DFT results

* (110) rs-MgO/rs-ZnO SL, 1 cation planes alternating with 1, at zero stress, P4/mmm space group, pseudo-cubic axes ordered a ≤ b: PBEsol on r2SCAN+rVV10 geometries (remark: not checked against measurements) mean Born effective charge of Mg along a 2.00 e, mean Born effective charge of Mg along b 2.00 e, mean Born effective charge of Mg along c 2.03 e, mean Born effective charge of Zn along a 2.36 e, mean Born effective charge of Zn along b 2.36 e, mean Born effective charge of Zn along c 2.35 e